Relaxed structures from a DFT study of the reaction O-H* + O-Al(OH)2* → (O)2Al(OH)* + H2O (condensation; following O-H* + AlMe3 → O-AlMe2* + CH4 and then O-AlMe2* + H2O → O-AlMe(OH)* + CH4 and then O-AlMe(OH)* + H2O → O-Al(OH)2* + CH4; the grafted Al is bonded to one O and one OH of the surface) on hydroxylated α-Al2O3(0001), with 15.3 bridging OH per nm²

They can include metastable forms, forms that only their symmetry keeps from distorting, and reference structures, such as a clean host or a free molecule. Many lattices were held, and may come from another functional. Learned potentials proposed many of the starting structures, and made any amorphous part.

A slab (50 Al, 2 C, 26 H and 84 O atoms), relaxed in r2SCAN+rVV10 with the first 35 atoms held:
162
Lattice="12.5758 0 0 -6.2879 10.891 0 0 0 22.5" pbc="T T F"
Al 0.001 0 6
Al 8.085 1.556 6
Al 3.594 3.112 6
Al -0.897 4.668 6
Al 7.187 6.224 6
Al 2.696 7.78 6
Al -1.796 9.335 6
O 11.002 0.59 6.137
O 1.299 1.069 6.137
O 3.871 1.453 6.137
O 6.511 2.146 6.137
O 9.383 2.625 6.137
O -0.621 3.009 6.137
O 2.019 3.702 6.137
O 4.892 4.181 6.137
O 7.464 4.565 6.137
O -2.472 5.258 6.137
O 0.401 5.737 6.137
O 2.972 6.121 6.137
O 5.612 6.814 6.137
O -4.091 7.293 6.137
O -1.519 7.677 6.137
O 1.121 8.369 6.137
O 3.994 8.848 6.137
O 6.565 9.233 6.137
O -3.37 9.925 6.137
O -0.498 10.404 6.137
O 2.074 10.789 6.137
Al 5.391 1.038 7.002
Al 0.899 2.594 7.002
Al 8.984 4.149 7.002
Al 4.492 5.705 7.002
Al 0.001 7.261 7.002
Al -4.491 8.817 7.002
Al 3.594 10.373 7.002
Al 2.694 0.52 7.279
Al 10.781 2.076 7.283
Al 6.288 3.631 7.279
Al 1.796 5.184 7.28
Al -2.694 6.741 7.278
Al 5.393 8.299 7.278
Al 0.898 9.855 7.275
O 4.274 0.067 8.271
O 6.791 0.557 8.278
O 9.596 0.928 8.285
O -0.217 1.625 8.281
O 2.295 2.117 8.278
O 5.106 2.487 8.279
O 7.87 3.175 8.28
O 10.382 3.669 8.281
O 0.616 4.046 8.28
O 3.379 4.734 8.276
O 5.891 5.224 8.271
O 8.702 5.596 8.275
O -1.111 6.289 8.281
O 1.395 6.786 8.276
O 4.21 7.157 8.275
O 6.972 7.845 8.276
O -3.095 8.337 8.27
O -0.28 8.712 8.276
O 2.48 9.403 8.275
O 4.99 9.894 8.281
O -4.776 10.267 8.275
Al 7.189 6.217 9.147
Al 2.696 7.779 9.122
Al -1.799 9.333 9.134
Al 0.005 0.006 9.154
Al 8.084 1.555 9.152
Al 3.587 3.115 9.156
Al -0.893 4.668 9.158
Al 5.379 1.048 9.599
Al 0.903 2.605 9.62
Al 8.985 4.144 9.61
Al 4.493 5.695 9.607
Al -0.001 7.257 9.613
Al -4.498 8.813 9.603
Al 3.597 10.372 9.61
O 2.956 6.328 10.436
O 5.811 6.695 10.442
O -1.526 7.903 10.448
O -0.699 10.306 10.439
O 8.368 0.091 10.487
O 11.185 0.475 10.472
O 1.106 0.963 10.463
O 3.863 1.676 10.456
O 6.703 2.015 10.469
O 9.199 2.506 10.466
O -0.617 3.237 10.473
O 2.199 3.6 10.48
O 4.713 4.068 10.458
O 7.466 4.778 10.46
O -2.285 5.141 10.463
O 0.217 5.641 10.482
O 8.302 7.182 10.455
O 1.317 8.279 10.466
O 3.799 8.743 10.469
O 6.561 9.457 10.458
O -3.194 9.815 10.452
Al 0.858 9.855 11.34
Al 2.686 0.519 11.385
Al 10.788 2.073 11.396
Al 6.293 3.617 11.388
Al -2.694 6.737 11.381
Al 5.412 8.292 11.376
Al 1.794 5.214 11.482
Al 2.713 7.721 11.645
Al 12.545 0.014 11.73
Al 8.08 1.561 11.726
Al 3.569 3.131 11.715
Al -0.916 4.69 11.726
Al 7.168 6.233 11.714
Al -1.843 9.354 11.689
O 4.272 7.293 12.471
O -0.286 8.905 12.525
O 6.978 0.394 12.6
H 4.798 0.617 12.634
O 9.613 1.091 12.583
O -0.42 1.54 12.63
O 2.438 1.995 12.594
O 5.115 2.635 12.558
O 7.662 3.078 12.628
O -2.043 3.553 12.611
O 0.611 4.254 12.619
O 3.184 4.632 12.628
O 6.049 5.098 12.605
O 8.71 5.762 12.559
O -1.329 6.217 12.618
H -0.568 6.824 12.629
O 6.78 7.762 12.61
O -2.947 8.223 12.595
H 7.543 8.365 12.638
O 5.128 9.764 12.613
O -4.772 10.429 12.559
O -2.224 10.87 12.611
H 0.343 2.145 12.665
H 8.415 3.695 12.657
H 3.919 5.266 12.675
O 1.62 6.715 12.683
O 2.292 9.149 12.836
H 3.083 9.725 12.918
H 2.795 1.737 13.448
H -1.636 3.281 13.439
H 6.442 4.824 13.439
H 4.434 7.346 13.415
H -2.562 7.957 13.435
H -0.26 9.219 13.433
H 5.523 9.444 13.431
H 7.318 0.148 13.463
H 9.771 1.399 13.477
H 5.264 2.914 13.463
H 0.77 4.633 13.488
H 8.878 6.016 13.467
H -4.596 10.66 13.471
Al 1.787 7.749 14.11
H -0.705 7.654 14.935
H 3.797 6.426 15.135
H 4.159 8.151 15.237
C 3.345 7.414 15.301
C 0.214 8.162 15.252
H -0.036 9.228 15.369
H 0.425 7.818 16.271
H 3.033 7.428 16.352

A slab (50 Al, 2 C, 26 H and 84 O atoms), relaxed in r2SCAN+rVV10 with the first 35 atoms held:
162
Lattice="12.5758 0 0 -6.2879 10.891 0 0 0 22.5" pbc="T T F"
Al 0.001 0 6
Al 8.085 1.556 6
Al 3.594 3.112 6
Al -0.897 4.668 6
Al 7.187 6.224 6
Al 2.696 7.78 6
Al -1.796 9.335 6
O 11.002 0.59 6.137
O 1.299 1.069 6.137
O 3.871 1.453 6.137
O 6.511 2.146 6.137
O 9.383 2.625 6.137
O -0.621 3.009 6.137
O 2.019 3.702 6.137
O 4.892 4.181 6.137
O 7.464 4.565 6.137
O -2.472 5.258 6.137
O 0.401 5.737 6.137
O 2.972 6.121 6.137
O 5.612 6.814 6.137
O -4.091 7.293 6.137
O -1.519 7.677 6.137
O 1.121 8.369 6.137
O 3.994 8.848 6.137
O 6.565 9.233 6.137
O -3.37 9.925 6.137
O -0.498 10.404 6.137
O 2.074 10.789 6.137
Al 5.391 1.038 7.002
Al 0.899 2.594 7.002
Al 8.984 4.149 7.002
Al 4.492 5.705 7.002
Al 0.001 7.261 7.002
Al -4.49 8.817 7.002
Al 3.594 10.373 7.002
Al 2.697 0.521 7.279
Al 10.778 2.075 7.276
Al 6.287 3.632 7.281
Al 1.799 5.185 7.279
Al -2.696 6.741 7.278
Al 5.392 8.298 7.278
Al 0.899 9.857 7.278
O 4.281 0.065 8.284
O 6.788 0.557 8.279
O 9.598 0.931 8.275
O -0.214 1.623 8.275
O 2.298 2.114 8.275
O 5.107 2.486 8.279
O 7.867 3.177 8.277
O 10.377 3.671 8.268
O 0.615 4.048 8.277
O 3.373 4.735 8.286
O 5.885 5.226 8.273
O 8.697 5.6 8.274
O -1.111 6.291 8.281
O 1.398 6.785 8.283
O 4.201 7.153 8.278
O 6.974 7.849 8.272
O -3.087 8.338 8.277
O -0.278 8.71 8.287
O 2.474 9.402 8.281
O 4.992 9.897 8.273
O -4.768 10.269 8.273
Al 0.007 0 9.146
Al -0.906 4.661 9.14
Al 2.696 7.782 9.143
Al 8.084 1.558 9.151
Al 3.599 3.103 9.165
Al 7.183 6.224 9.152
Al -1.793 9.335 9.151
Al 5.39 1.038 9.618
Al 0.891 2.588 9.6
Al 8.967 4.151 9.608
Al 4.488 5.703 9.611
Al -0.001 7.264 9.607
Al -4.484 8.819 9.602
Al 3.598 10.385 9.601
O -0.633 3.241 10.438
O -2.291 5.152 10.45
O 5.798 6.719 10.433
O 3.818 8.746 10.439
O 6.577 9.471 10.443
O 8.367 0.123 10.457
O 11.192 0.484 10.458
O 1.119 0.968 10.46
O 3.879 1.677 10.477
O 6.691 2.031 10.469
O 9.196 2.52 10.454
O 2.206 3.572 10.452
O 4.686 4.077 10.468
O 7.453 4.788 10.454
O 0.221 5.652 10.478
O 2.952 6.345 10.486
O 8.292 7.187 10.451
O -1.516 7.895 10.477
O 1.308 8.241 10.505
O -3.173 9.814 10.461
O -0.668 10.286 10.479
Al 1.8 5.127 11.337
Al 2.709 0.523 11.391
Al 10.779 2.081 11.38
Al 6.277 3.637 11.413
Al -2.733 6.736 11.379
Al 5.43 8.319 11.356
Al 0.928 9.858 11.381
Al -0.011 0.037 11.716
Al 8.061 1.588 11.717
Al -0.945 4.701 11.702
Al 7.142 6.227 11.729
Al 2.752 7.812 11.702
Al -1.809 9.346 11.714
Al 3.567 3.166 11.765
O 0.59 4.254 12.506
O 8.687 5.756 12.539
O 4.289 7.345 12.513
O 6.949 0.421 12.606
O 9.604 1.105 12.561
O -0.42 1.558 12.612
O 2.446 1.991 12.611
H 0.338 2.168 12.628
O 5.098 2.68 12.609
O 7.645 3.093 12.61
O -2.051 3.563 12.596
O 3.111 4.673 12.637
O 6.026 5.106 12.589
H 5.115 5.443 12.608
O -1.375 6.208 12.629
H -0.746 6.94 12.63
O 6.781 7.78 12.594
O -2.957 8.23 12.587
H 7.553 8.371 12.62
O -0.258 8.827 12.629
O 2.3 9.32 12.608
O 5.151 9.793 12.584
O -4.759 10.442 12.554
O -2.198 10.861 12.632
H 4.823 0.61 12.667
H 8.367 3.739 12.677
H 3.044 9.948 12.653
O 1.735 6.723 12.86
H 0.967 7.264 13.107
H 7.359 0.181 13.442
H 2.829 1.719 13.45
H -1.662 3.296 13.433
H 4.456 7.545 13.436
H 5.523 9.495 13.419
H 9.769 1.376 13.465
H 5.335 3.076 13.453
H 0.736 4.342 13.455
H 8.834 5.91 13.473
H -2.661 7.954 13.457
H -0.196 9.28 13.476
H -4.595 10.674 13.468
Al 2.657 5.581 14.075
H 5.08 6.275 14.877
H 0.213 5.18 15.118
C 4.049 6.368 15.239
H 1.187 3.724 15.308
C 1.241 4.822 15.278
H 3.866 7.434 15.445
H 4.02 5.883 16.222
H 1.499 5.123 16.3

A slab (50 Al, 2 C, 26 H and 84 O atoms), relaxed in r2SCAN+rVV10 with the first 35 atoms held:
162
Lattice="12.5758 0 0 -6.2879 10.891 0 0 0 22.5" pbc="T T F"
Al 0.001 0 6
Al 8.085 1.556 6
Al 3.594 3.112 6
Al -0.897 4.668 6
Al 7.187 6.224 6
Al 2.696 7.78 6
Al -1.796 9.335 6
O 11.002 0.59 6.137
O 1.299 1.069 6.137
O 3.871 1.453 6.137
O 6.511 2.146 6.137
O 9.383 2.625 6.137
O -0.621 3.009 6.137
O 2.019 3.702 6.137
O 4.892 4.181 6.137
O 7.464 4.565 6.137
O -2.472 5.258 6.137
O 0.401 5.737 6.137
O 2.972 6.121 6.137
O 5.612 6.814 6.137
O -4.091 7.293 6.137
O -1.519 7.677 6.137
O 1.121 8.369 6.137
O 3.994 8.848 6.137
O 6.565 9.233 6.137
O -3.37 9.925 6.137
O -0.498 10.404 6.137
O 2.074 10.788 6.137
Al 5.39 1.038 7.002
Al 0.899 2.594 7.002
Al 8.984 4.149 7.002
Al 4.492 5.705 7.002
Al 0.001 7.261 7.002
Al -4.49 8.817 7.002
Al 3.594 10.373 7.002
Al 2.695 0.519 7.281
Al 10.78 2.073 7.278
Al 6.29 3.63 7.278
Al 1.798 5.189 7.279
Al -2.695 6.743 7.276
Al 5.39 8.299 7.28
Al 0.9 9.854 7.278
O 4.276 0.069 8.282
O 6.787 0.558 8.276
O 9.599 0.93 8.276
O -0.212 1.622 8.276
O 2.297 2.122 8.288
O 5.109 2.49 8.284
O 7.868 3.176 8.279
O 10.377 3.669 8.27
O 0.621 4.045 8.282
O 3.38 4.729 8.283
O 5.888 5.221 8.279
O 8.698 5.598 8.275
O -1.119 6.291 8.27
O 1.399 6.784 8.276
O 4.208 7.151 8.277
O 6.972 7.846 8.276
O -3.094 8.34 8.275
O -0.284 8.712 8.278
O 2.476 9.4 8.277
O 4.992 9.894 8.273
O -4.772 10.27 8.277
Al 0.001 0 9.149
Al 8.088 1.55 9.15
Al -0.906 4.666 9.135
Al 7.188 6.223 9.147
Al 3.601 3.111 9.156
Al 2.698 7.782 9.162
Al -1.799 9.334 9.152
Al 5.391 1.031 9.61
Al 0.899 2.597 9.613
Al 8.976 4.144 9.606
Al 4.495 5.706 9.605
Al -0.01 7.274 9.596
Al -4.491 8.817 9.607
Al 3.591 10.365 9.608
O -0.635 3.229 10.437
O 0.187 5.639 10.432
O 5.808 6.7 10.448
O 8.361 0.114 10.459
O 11.19 0.475 10.458
O 1.118 0.97 10.468
O 3.866 1.678 10.464
O 6.699 2.027 10.461
O 9.195 2.514 10.46
O 2.221 3.612 10.499
O 4.697 4.082 10.497
O 7.46 4.785 10.461
O -2.295 5.141 10.457
O 2.97 6.321 10.455
O 8.303 7.185 10.458
O -1.525 7.899 10.455
O 1.306 8.235 10.473
O 3.799 8.734 10.45
O 6.567 9.462 10.454
O -3.183 9.811 10.465
O -0.68 10.292 10.465
Al 1.736 5.229 11.321
Al 2.699 0.508 11.39
Al 10.78 2.066 11.379
Al 6.305 3.618 11.379
Al -2.691 6.736 11.384
Al 5.39 8.305 11.368
Al 0.913 9.836 11.387
Al 12.556 0.021 11.721
Al 8.066 1.563 11.72
Al 3.58 3.108 11.735
Al -0.931 4.672 11.698
Al 7.165 6.25 11.711
Al -1.808 9.345 11.721
Al 2.662 7.749 11.76
O 5.138 2.63 12.547
O 0.638 4.183 12.479
O 4.262 7.332 12.502
O 6.946 0.427 12.608
H 4.836 0.585 12.64
O 9.609 1.095 12.557
O -0.423 1.545 12.616
O 2.458 1.997 12.626
H 0.326 2.167 12.632
O 7.663 3.093 12.62
O -2.043 3.548 12.598
H 8.423 3.702 12.647
O 6.03 5.11 12.603
O 8.702 5.763 12.561
O -1.311 6.191 12.61
H -0.554 6.803 12.649
O 6.77 7.769 12.611
O -2.933 8.212 12.606
H 7.526 8.381 12.642
O -0.264 8.854 12.557
O 2.272 9.296 12.626
O 5.137 9.785 12.592
H 3.045 9.887 12.648
O -4.764 10.436 12.561
O -2.213 10.868 12.623
H 4.207 5.101 12.697
O 1.685 6.542 12.679
O 3.347 4.621 12.829
H 7.345 0.136 13.433
H -1.662 3.273 13.437
H 0.699 4.371 13.427
H 6.416 4.831 13.439
H 4.445 7.477 13.431
H -2.545 7.931 13.439
H 5.486 9.484 13.435
H 9.79 1.327 13.468
H 2.845 1.698 13.453
H 5.34 2.806 13.466
H 8.866 6.021 13.469
H -0.078 9.076 13.47
H -4.604 10.67 13.476
Al 2.435 5.717 14.067
H 4.762 6.492 15.067
H 1.236 3.583 15.163
C 1.188 4.678 15.247
H 0.126 4.955 15.183
H 3.552 7.768 15.235
C 3.696 6.678 15.264
H 1.484 4.908 16.277
H 3.531 6.387 16.308

A slab (50 Al, 1 C, 24 H and 85 O atoms), relaxed in r2SCAN+rVV10 with the first 35 atoms held:
160
Lattice="12.5758 0 0 -6.2879 10.891 0 0 0 22.5" pbc="T T F"
Al 0.001 0 6
Al 8.085 1.556 6
Al 3.594 3.112 6
Al -0.897 4.668 6
Al 7.187 6.224 6
Al 2.696 7.78 6
Al -1.796 9.335 6
O 11.002 0.59 6.137
O 1.299 1.069 6.137
O 3.871 1.453 6.137
O 6.511 2.146 6.137
O 9.383 2.625 6.137
O -0.621 3.009 6.137
O 2.019 3.702 6.137
O 4.892 4.181 6.137
O 7.464 4.565 6.137
O -2.472 5.258 6.137
O 0.401 5.737 6.137
O 2.972 6.121 6.137
O 5.612 6.814 6.137
O -4.091 7.293 6.137
O -1.519 7.677 6.137
O 1.121 8.369 6.137
O 3.994 8.848 6.137
O 6.565 9.233 6.137
O -3.37 9.925 6.137
O -0.498 10.404 6.137
O 2.074 10.788 6.137
Al 5.39 1.038 7.002
Al 0.899 2.594 7.002
Al 8.984 4.149 7.002
Al 4.492 5.705 7.002
Al 0.001 7.261 7.002
Al -4.49 8.817 7.002
Al 3.594 10.373 7.002
Al 2.694 0.517 7.28
Al 10.779 2.072 7.28
Al 6.292 3.63 7.278
Al 1.797 5.191 7.276
Al -2.694 6.743 7.277
Al 5.39 8.298 7.28
Al 0.9 9.854 7.278
O 4.273 0.072 8.284
O 6.785 0.56 8.278
O 9.601 0.932 8.278
O -0.213 1.621 8.282
O 2.295 2.117 8.286
O 5.107 2.489 8.284
O 7.872 3.175 8.281
O 10.384 3.667 8.278
O 0.617 4.042 8.283
O 3.38 4.728 8.274
O 5.891 5.22 8.277
O 8.703 5.595 8.278
O -1.12 6.293 8.27
O 1.397 6.786 8.271
O 4.212 7.153 8.271
O 6.975 7.844 8.276
O -3.094 8.34 8.274
O -0.287 8.716 8.275
O 2.478 9.404 8.275
O 4.991 9.894 8.275
O -4.775 10.269 8.28
Al 3.598 3.115 9.141
Al -0.905 4.672 9.145
Al 8.09 1.551 9.153
Al 7.194 6.22 9.15
Al 2.7 7.785 9.161
Al -1.801 9.336 9.153
Al 6.285 10.884 9.153
Al 5.391 1.036 9.61
Al 0.895 2.588 9.602
Al 8.985 4.143 9.613
Al 4.505 5.712 9.597
Al -0.009 7.283 9.595
Al -4.497 8.808 9.609
Al 3.59 10.363 9.614
O 0.19 5.639 10.422
O 2.976 6.331 10.417
O 5.815 6.695 10.447
O 8.359 0.124 10.458
O 11.188 0.473 10.468
O 1.107 0.964 10.475
O 3.856 1.682 10.47
O 6.695 2.035 10.466
O 9.204 2.517 10.472
O -0.607 3.22 10.477
O 2.212 3.611 10.48
O 4.698 4.081 10.483
O 7.465 4.782 10.463
O -2.278 5.129 10.468
O 8.312 7.178 10.461
O -1.525 7.905 10.455
O 1.305 8.252 10.458
O 3.799 8.733 10.455
O 6.558 9.446 10.458
O -3.188 9.81 10.462
O -0.69 10.3 10.467
Al 1.765 5.265 11.266
Al 2.685 0.504 11.37
Al 10.79 2.063 11.402
Al 6.302 3.624 11.391
Al -2.675 6.729 11.385
Al 5.375 8.27 11.404
Al 0.907 9.847 11.385
Al 8.067 1.572 11.724
Al 3.588 3.126 11.703
Al -0.884 4.671 11.725
Al 7.176 6.24 11.714
Al -1.816 9.358 11.726
Al 6.246 10.854 11.722
Al 2.659 7.772 11.765
O 4.233 7.323 12.507
O -4.76 10.445 12.545
O 4.044 0.006 12.616
O 6.933 0.445 12.601
H 4.81 0.609 12.644
O 9.607 1.106 12.567
O 2.384 2.06 12.612
O 5.107 2.644 12.564
O 7.657 3.096 12.626
H 1.073 3.4 12.611
O -1.98 3.541 12.626
O 0.73 4.303 12.562
O 6.02 5.114 12.586
O 8.718 5.753 12.561
O -1.287 6.199 12.603
O 1.619 6.586 12.606
H -0.522 6.804 12.637
O 6.78 7.754 12.615
O -2.929 8.213 12.613
H 7.538 8.361 12.629
O -0.274 8.879 12.555
O 2.257 9.319 12.619
O 5.116 9.749 12.591
O -0.448 1.458 12.67
H 8.397 3.727 12.66
O 3.255 4.637 12.743
H 4.082 5.176 12.697
H 3.034 9.904 12.653
H 0.399 1.901 12.783
H 7.315 0.148 13.432
H -2.525 7.923 13.437
H 9.778 1.332 13.482
H 2.739 1.77 13.459
H 5.297 2.861 13.478
H -1.61 3.294 13.479
H 6.327 4.894 13.47
H 8.874 6.007 13.472
H 4.278 7.228 13.477
H -0.057 9.052 13.472
H 5.389 9.431 13.456
H -4.548 10.524 13.474
Al 2.139 5.586 13.973
O 3.477 6.409 14.803
H -0.043 5.043 15.184
H 1.046 3.68 15.335
C 1.006 4.777 15.365
H 3.426 6.494 15.755
H 1.25 5.074 16.392

A slab (50 Al, 22 H and 86 O atoms), relaxed in r2SCAN+rVV10 with the first 35 atoms held:
158
Lattice="12.5758 0 0 -6.2879 10.891 0 0 0 22.5" pbc="T T F"
Al 0.001 0 6
Al 8.085 1.556 6
Al 3.594 3.112 6
Al -0.897 4.668 6
Al 7.187 6.224 6
Al 2.696 7.78 6
Al -1.796 9.335 6
O 11.002 0.59 6.137
O 1.299 1.069 6.137
O 3.871 1.453 6.137
O 6.511 2.146 6.137
O 9.383 2.625 6.137
O -0.621 3.009 6.137
O 2.019 3.702 6.137
O 4.892 4.181 6.137
O 7.464 4.565 6.137
O -2.472 5.258 6.137
O 0.401 5.737 6.137
O 2.972 6.121 6.137
O 5.612 6.814 6.137
O -4.091 7.293 6.137
O -1.519 7.677 6.137
O 1.121 8.369 6.137
O 3.994 8.848 6.137
O 6.565 9.233 6.137
O -3.37 9.925 6.137
O -0.498 10.404 6.137
O 2.074 10.788 6.137
Al 5.39 1.038 7.002
Al 0.899 2.594 7.002
Al 8.984 4.149 7.002
Al 4.492 5.705 7.002
Al 0.001 7.261 7.002
Al -4.49 8.817 7.002
Al 3.594 10.373 7.002
Al 2.696 0.517 7.278
Al 10.778 2.072 7.28
Al 6.292 3.629 7.277
Al 1.796 5.191 7.277
Al -2.694 6.744 7.279
Al 5.39 8.298 7.278
Al 0.898 9.855 7.281
O 4.271 0.071 8.28
O 6.785 0.561 8.275
O 9.599 0.932 8.279
O -0.216 1.624 8.285
O 2.293 2.118 8.282
O 5.105 2.487 8.277
O 7.873 3.176 8.281
O 10.387 3.665 8.283
O 0.613 4.04 8.28
O 3.375 4.733 8.276
O 5.893 5.225 8.273
O 8.705 5.596 8.277
O -1.113 6.289 8.277
O 1.397 6.781 8.279
O 4.212 7.156 8.27
O 6.973 7.843 8.279
O -3.096 8.339 8.272
O -0.287 8.712 8.275
O 2.48 9.405 8.277
O 4.991 9.894 8.274
O -4.777 10.269 8.277
Al 3.597 3.114 9.137
Al -0.899 4.671 9.142
Al 7.197 6.219 9.148
Al 6.284 10.885 9.147
Al 8.085 1.55 9.159
Al 2.698 7.789 9.157
Al -1.798 9.334 9.155
Al 5.386 1.036 9.61
Al 0.895 2.589 9.603
Al 8.984 4.14 9.612
Al 4.505 5.711 9.59
Al -0.008 7.272 9.614
Al -4.492 8.811 9.606
Al 3.583 10.37 9.614
O 4.705 4.074 10.446
O 2.992 6.363 10.425
O -1.537 7.893 10.448
O 8.354 0.125 10.46
O 11.186 0.471 10.467
O 1.105 0.962 10.47
O 3.847 1.691 10.465
O 6.692 2.035 10.463
O 9.202 2.516 10.476
O -0.598 3.221 10.504
O 2.179 3.61 10.48
O 7.466 4.784 10.459
O -2.281 5.135 10.463
O 0.213 5.611 10.457
O 5.805 6.694 10.454
O 8.302 7.181 10.465
O 1.305 8.262 10.457
O 3.808 8.74 10.46
O 6.559 9.446 10.456
O -3.19 9.809 10.458
O -0.698 10.303 10.455
Al 1.831 5.274 11.303
Al 2.689 0.506 11.364
Al 10.78 2.054 11.406
Al 6.293 3.624 11.381
Al -2.694 6.739 11.397
Al 5.381 8.277 11.385
Al 0.89 9.852 11.408
Al 8.057 1.561 11.737
Al 3.582 3.148 11.692
Al -0.915 4.664 11.703
Al 7.16 6.234 11.712
Al -1.802 9.356 11.727
Al 6.249 10.861 11.713
Al 2.661 7.8 11.757
O -1.306 6.196 12.536
O 4.225 7.296 12.542
O -4.764 10.451 12.547
O 4.036 0.015 12.599
O 6.904 0.447 12.582
H 4.808 0.608 12.643
O 9.606 1.095 12.569
O 2.362 2.093 12.62
O 5.093 2.656 12.558
O 7.652 3.091 12.626
O -2.002 3.532 12.623
O 3.174 4.674 12.564
O 6.034 5.101 12.596
H 3.897 5.328 12.613
O 8.688 5.767 12.583
O 1.568 6.661 12.587
O 6.766 7.755 12.617
O -2.937 8.226 12.614
H 7.525 8.363 12.627
O -0.274 8.948 12.595
O 2.283 9.336 12.611
O 5.129 9.745 12.599
H 3.036 9.949 12.632
O -0.435 1.472 12.657
H 0.422 1.917 12.687
H 8.4 3.713 12.66
H -0.052 8.008 12.681
O 0.645 4.355 12.783
H 1.106 3.498 12.876
H 7.138 0.077 13.438
H 6.432 4.818 13.425
H 5.481 9.466 13.448
H 9.76 1.3 13.491
H 2.73 1.8 13.461
H 5.285 2.88 13.469
H -1.638 3.275 13.474
H 8.789 6.085 13.481
H -1.256 6.246 13.513
H 4.363 7.477 13.473
H -2.565 8.059 13.485
H -4.555 10.581 13.472
Al 1.213 5.702 13.991
O -0.242 6.199 14.835
H 3.136 4.871 14.922
O 2.302 5.222 15.235
H -0.21 6.188 15.792

A slab (50 Al, 22 H and 86 O atoms), relaxed in r2SCAN+rVV10 with the first 35 atoms held:
158
Lattice="12.5758 0 0 -6.2879 10.891 0 0 0 22.5" pbc="T T F"
Al 0.001 0 6
Al 8.085 1.556 6
Al 3.594 3.112 6
Al -0.897 4.668 6
Al 7.187 6.224 6
Al 2.696 7.78 6
Al -1.796 9.335 6
O 11.002 0.59 6.137
O 1.299 1.069 6.137
O 3.871 1.453 6.137
O 6.511 2.146 6.137
O 9.383 2.625 6.137
O -0.621 3.009 6.137
O 2.019 3.702 6.137
O 4.892 4.181 6.137
O 7.464 4.565 6.137
O -2.472 5.258 6.137
O 0.401 5.737 6.137
O 2.972 6.121 6.137
O 5.612 6.814 6.137
O -4.091 7.293 6.137
O -1.519 7.677 6.137
O 1.121 8.369 6.137
O 3.994 8.848 6.137
O 6.565 9.233 6.137
O -3.37 9.925 6.137
O -0.498 10.404 6.137
O 2.074 10.788 6.137
Al 5.39 1.038 7.002
Al 0.899 2.594 7.002
Al 8.984 4.149 7.002
Al 4.492 5.705 7.002
Al 0.001 7.261 7.002
Al -4.49 8.817 7.002
Al 3.594 10.373 7.002
Al 2.694 0.517 7.28
Al 10.779 2.072 7.28
Al 6.292 3.63 7.278
Al 1.797 5.191 7.276
Al -2.694 6.743 7.277
Al 5.39 8.298 7.28
Al 0.9 9.854 7.278
O 4.273 0.072 8.284
O 6.785 0.56 8.277
O 9.6 0.932 8.277
O -0.213 1.621 8.282
O 2.295 2.118 8.286
O 5.107 2.488 8.283
O 7.871 3.175 8.28
O 10.384 3.667 8.278
O 0.617 4.042 8.283
O 3.38 4.729 8.275
O 5.891 5.22 8.277
O 8.703 5.595 8.278
O -1.119 6.293 8.271
O 1.397 6.785 8.272
O 4.212 7.153 8.27
O 6.975 7.844 8.276
O -3.094 8.34 8.274
O -0.287 8.716 8.276
O 2.478 9.403 8.275
O 4.991 9.894 8.274
O -4.775 10.269 8.28
Al 3.599 3.115 9.141
Al -0.905 4.671 9.146
Al 8.089 1.55 9.153
Al 7.193 6.22 9.15
Al 2.7 7.785 9.16
Al -1.802 9.335 9.154
Al 6.285 10.884 9.152
Al 5.39 1.035 9.611
Al 0.896 2.588 9.603
Al 8.984 4.143 9.613
Al 4.505 5.712 9.597
Al -0.01 7.283 9.596
Al -4.496 8.808 9.61
Al 3.589 10.363 9.613
O 0.191 5.638 10.427
O 2.977 6.332 10.418
O 5.815 6.695 10.446
O 8.358 0.123 10.456
O 11.188 0.472 10.466
O 1.107 0.965 10.476
O 3.855 1.682 10.47
O 6.694 2.034 10.465
O 9.202 2.516 10.469
O -0.607 3.22 10.476
O 2.211 3.613 10.483
O 4.698 4.079 10.48
O 7.464 4.781 10.463
O -2.278 5.128 10.469
O 8.312 7.178 10.46
O -1.525 7.904 10.457
O 1.305 8.251 10.458
O 3.8 8.733 10.453
O 6.558 9.447 10.458
O -3.188 9.809 10.463
O -0.69 10.299 10.467
Al 1.765 5.267 11.27
Al 2.685 0.504 11.374
Al 10.787 2.062 11.395
Al 6.302 3.623 11.391
Al -2.675 6.728 11.388
Al 5.377 8.272 11.402
Al 0.906 9.846 11.386
Al 8.066 1.571 11.724
Al 3.588 3.124 11.702
Al -0.884 4.669 11.725
Al 7.175 6.241 11.713
Al -1.816 9.357 11.728
Al 6.246 10.855 11.722
Al 2.663 7.776 11.763
O 4.237 7.327 12.507
O -4.762 10.447 12.549
O 4.043 0.005 12.616
O 6.932 0.444 12.6
H 4.807 0.609 12.647
O 9.607 1.104 12.562
O 2.381 2.066 12.611
O 5.107 2.643 12.563
O 7.656 3.095 12.625
H 1.084 3.404 12.623
O -1.988 3.539 12.619
O 0.725 4.302 12.577
O 6.015 5.115 12.582
O 8.715 5.753 12.562
O -1.288 6.194 12.607
O 1.63 6.587 12.611
H -0.526 6.801 12.647
O 6.78 7.755 12.613
O -2.928 8.212 12.613
H 7.539 8.361 12.631
O -0.273 8.877 12.556
O 2.258 9.32 12.618
O 5.117 9.751 12.591
O -0.449 1.463 12.667
H 8.396 3.726 12.66
O 3.272 4.643 12.734
H 4.111 5.167 12.675
H 3.034 9.906 12.652
H 0.401 1.906 12.764
H 7.31 0.149 13.434
H -2.531 7.928 13.442
H 9.779 1.311 13.481
H 2.717 1.797 13.473
H 5.293 2.854 13.479
H -1.631 3.265 13.468
H 6.307 4.904 13.473
H 8.868 6.011 13.473
H 4.296 7.245 13.478
H -0.056 9.044 13.474
H 5.389 9.434 13.456
H -4.556 10.538 13.478
Al 2.211 5.613 13.965
O 3.524 6.423 14.814
H 0.469 4.509 15.011
O 1.314 4.89 15.249
H 3.448 6.462 15.767
